Computed values

compound & space group & system & method & remark & result \\
\hline
Hf₂Cu₃Ga & Fmmm, no. 69 & neutral Hf-on-Cu antisite (site 2 of 2), 36-atom cell & PBEsol & - & density of states N(E) averaged over approximately E_F ± 0.4 eV 0.648 states/eV per atom \\
YAgAl₄Ge₂(101̄0) surface & R3̄m, no. 166 & 3.6 Å film & HSE06 & - & electron work function 4.27 eV \\
HfTiGe(001) surface & I4/mmm, no. 139 & 14.7 Å film & optPBE-vdW & doubtful: it includes the strain energy of another functional's geometry & surface energy γ 1.88 J/m2 \\
Hf₂SnSiO₈ & Imm2, no. 44 & - & PBEsol & - & atomic volume 11.2 Å³ per atom \\
SrMgAu₂Ge₂(112̄0) surface & P3̄m1, no. 164 & 11.1 Å film & TM & doubtful: it includes the strain energy of another functional's geometry & surface energy γ 1.03 J/m2 \\
CrRh(100) surface & Cmmm, no. 65 & 11.4 Å film & mBEEF & - & calculated E_gap 0.00 eV \\
MgCu₂SiSe₄ & Pmn2₁, no. 31 & substitutional Pb on the Si site, 1 in 4 & r2SCAN+SOC & doubtful: it includes the strain energy of another functional's geometry & substitution energy 1.18 eV \\
Sc₄ZrAg(110) surface & P4/mmm, no. 123 & 9.0 Å film & r²SCAN & - & average nearest-neighbor distance 2.960 Å; z_max − z_min of the slab's atomic positions 6.724 Å; minimum nearest-neighbour distance 2.843 Å \\
Ti₃Nb₃Ge₄ & Amm2, no. 38 & - & OFR2 & doubtful: it includes the strain energy of another functional's geometry & formation energy per atom -0.62 eV/atom \\
KLiCu₂Cl₄(001) surface & I222, no. 23 & 4.0 Å film & HSE06 & - & surface energy γ 0.08 J/m2 \\
BeLa₃AlS₇ & P6₃, no. 173 & substitutional Ge on the Al site, 1 in 4 & PET-OMat-S (machine-learned potential) & - & substitution energy 2.42 eV \\
GaAl₄B₃P₈ & Cm, no. 8 & neutral interstitial Ga, 32-atom cell, from the pure elements & LDA & doubtful: it includes the strain energy of another functional's geometry & formation energy E_f 2.56 eV \\
SnZrBr₆(112̄0) surface & R3̄, no. 148 & 10.2 Å film & rMS-RPBEl & - & CBM depth below vacuum 4.36 eV \\
YMoN3 & P21/m & - & r²SCAN & - & atomic volume 15.4 Å³ per atom \\
TaNb₂Mn₃(110) surface & P4/mmm, no. 123 & 8.6 Å film & HSE06 & - & electron work function 4.62 eV \\
Ni6Sb & P4/mmm & Cu substituting for Ni (site 2 of 3), 1 in 24 & MS1 & - & density of states N(E) averaged over approximately E_F ± 0.4 eV 0.832 states/eV per atom; degree of spin polarisation around E_F -47.88 %; net magnetic moment of the simulation cell (spin only) 11.13 Bohr magnetons; largest local magnetic moment (spin contribution) 0.926 Bohr magnetons \\